Calculated properties

| compound | theory | result |
|---|---|---|
| homogeneous gas-phase protolytic reaction between W(OH)3Cl3 and H2O producing W(OH)4Cl2 and HCl | ωB97X-D3(BJ) | W-O distance (new bond, first product) 1.87 angstrom; first-product Mayer bond order for the newly created W–O bond 1.22; W Hirshfeld charge (first product) 0.81 e; length of the new hydrogen–chlorine bond in the second reaction product 1.28 angstrom; H-Cl Mayer BO (bond formed, product 2) 0.99 |
| gas-phase protolysis WH2Cp2 + CH3C(O)OH → WH(CH3C(O)O)Cp2 + H2 | ωB97X-D3(BJ) | W-O distance (new bond, first product) 2.10 angstrom; first-product Mayer bond order for the newly created W–O bond 0.73; W Hirshfeld charge (first product) 0.33 e; length of the new H-H bond in the second product 0.76 angstrom; Mayer bond order between the two newly bonded H atoms of the second product 1.00 |
| homogeneous gas-phase protolytic reaction between W(CH3O)Br4 and CH3OH producing W(CH3O)2Br3 and HBr | ωB97X-D3(BJ) | W-O distance (new bond, first product) 1.82 angstrom; first-product Mayer bond order for the newly created W–O bond 1.27; W Hirshfeld charge (first product) 0.57 e; length of the new hydrogen–bromine bond in the second reaction product 1.42 angstrom; H-Br Mayer BO (bond formed, product 2) 0.99 |